First-principles data

Crystal & System & Functional & Mo(5s) character of the attached electron's orbital after anion fragmentation [%] & Portion of the attached electron's MO in the fragmented anion not spanned by the occupied free-atom shells [%] & Excess-electron orbital RMS radius, dissociated anion [Å] \\
\hline
gaseous Mo(PH3) & name: (phosphine)molybdenum & ωB97M-V//ωB97X-D3(BJ) & 94 & 4 & 2.9 \\